First-principles data

When Zr3TeSe2 (space group No. 189) is calculated with r2SCAN, the calculated bandgap energy is 0.00 eV. We ran r2SCAN on Cu3GeO4 (space group C2/m) and found that its density ρ is 6.06 g/cc, its energy relative to the most stable decomposition products is 14 meV/atom and its cohesive energy is 4.42 eV per atom. When Bi3Co2NbO9 (space group P21/c) is calculated with r2SCAN+U, the energy relative to the most stable decomposition products is 34 meV/atom. When HfN (space group P63/mmc) (start: r²SCAN) is calculated with G₀W₀@r2SCAN, the G0W0 quasiparticle lifetime of electrons 2 eV above the Fermi level is 9.8 fs, the single-shot GW inelastic MFP of excited electrons at 2 eV is 5.8 nm, the G0W0 hole lifetime at 2 eV is 4.9 fs, the G0W0 hole inelastic mean free path at 2 eV is 3.6 nm and the single-shot GW inelastic MFP of excited electrons at 5 eV is 1.0 nm. We ran HSE06+D3 on IOF5 (space group No. 79) and found that its net magnetization is 0.00 μ_B/atom. We ran r2SCAN on CsKTiMoN4 (space group No. 29) and found that its average volume per atom is 18.5 Å3/atom. We ran derived from displacements and Berry phases for the dielectric response (r2SCAN) on Gd2O3 (space group No. 12) and found that its average frequency of the IR-active modes is 123 cm⁻¹. When Mg3Zr12N16 (space group No. 166) is calculated with r2SCAN, the spectral width of the transparent region above the lowest plasmon frequency is 0.16 eV, the bandwidth of hyperbolic dispersion is 0.38 eV, the CIE 1976 a,b chroma is 4, the CIE 1976 lightness (L*) is 57, the CIELAB red–green component is 4 and the b* color value (+ yellow, − blue) is -2. When CuNbO3F (space group No. 2) (element: Cu) is calculated with r2SCAN+U+V, the average Hubbard interaction ⟨U⟩ by the linear-response (LR) method at the r2SCAN level is 7.40 eV and the r2SCAN linear-response inter-site V averaged over the ligands is 1.23 eV. When RbPbAt3 (space group R3c) is calculated with r2SCAN+rVV10, the average volume per atom is 50.0 Å3/atom. When Mn2TiO6 (space group No. 136) is calculated with r2SCAN, the elastic shear modulus is 122 GPa and the elastic modulus is 315 GPa. We ran r2SCAN+rVV10 on Ag2Mg2CdTe4(100) surface (space group No. 12) (remark: perhaps lowered by a distortion) and found that its specific surface energy is 0.41 J/m². When Pt3SeS2 (space group No. 131) (temperature: 900, bands: hse06, carriers: holes, doping: 19) is calculated with strained cells' stresses (r2SCAN), the longitudinal elastic constant supplied to AMSET is 176 GPa. We ran r2SCAN on RaAl12O19 (space group No. 186) and found that its calculated bandgap energy is 5.59 eV. When Ba2BiO (space group No. 227) is calculated with r2SCAN+rVV10, the density ρ is 6.75 g/cc, the energy relative to the most stable decomposition products is 383 meV/atom, the cohesive energy is 4.10 eV per atom and the electronic density of states at the Fermi level N(E_F) is 0.32 per eV per atom. When Na2CuTiO4 (space group C2/m) is calculated with r2SCAN+U (remark: without LO-TO splitting), the highest Γ-point phonon frequency is 633 cm⁻¹. We ran HSE06 on TaNS (space group No. 198) and found that its calculated bandgap energy is 2.52 eV. We ran r2SCAN on the (01-1) surface of TlBaLaSc2Se2S4 (space group P-1) and found that its specific surface energy is 0.42 J/m². We ran Boltzmann equation in PET-MAD, on a structure that the potential relaxed and DFT didn't on FeNiGe2P6 (space group No. 5) (temperature: 300) and found that its MLIP-BTE fraction of phonon thermal conductivity arising from intermode tunneling at 300 K is 0.75 %, its τ_4ph⁻¹/τ_tot⁻¹ for heat-carrying phonons at T = 300 K (machine-learned potential, Boltzmann equation) is 2.3 %, its mean free path above which phonons carry half of the heat at 300 K (Boltzmann transport, machine-learned potential) is 94.8 nm, its MLIP lattice thermal conductivity in the a direction at 300 K from the phonon BTE is 16.93 W m⁻¹ K⁻¹, its κ_lat along the b axis at 300 K from the phonon Boltzmann equation with a machine-learned potential is 14.68 W m⁻¹ K⁻¹ and its κ_L,c(300 K) from MLIP + phonon BTE is 9.65 W m⁻¹ K⁻¹. When Zn(OH)2·H2O (space group R3) is calculated with r2SCAN, the bulk elastic modulus is 24 GPa. We ran r2SCAN on Ca2P (space group No. 166) and found that its density ρ is 1.81 g/cc, its energy relative to the most stable decomposition products is 107 meV/atom, its cohesive energy is 3.54 eV per atom and its electronic density of states at the Fermi level N(E_F) is 0.31 per eV per atom. We ran r2SCAN+rVV10 on CuCdAl3Sb4 (space group P-43m) and found that its density ρ is 5.01 g/cc, its energy relative to the most stable decomposition products is 129 meV/atom, its cohesive energy is 3.16 eV per atom and its electronic density of states at the Fermi level N(E_F) is 0.08 per eV per atom. In the lab, CdSiAs2 (I-42d) shows a band gap of 1.6 eV and a band gap of 1.6 eV (chalcopyrite, 298 K). When chalcopyrite CdSiAs2 (space group I-42d) is calculated with HSE06, the calculated direct band gap is 1.43 eV and the bandgap calculated with spin–orbit coupling (SOC) is 1.38 eV. When Ba16ScGa7Nb8O48 (space group Fm-3m) is calculated with r2SCAN, the elastic shear modulus is 93 GPa and the elastic modulus is 235 GPa.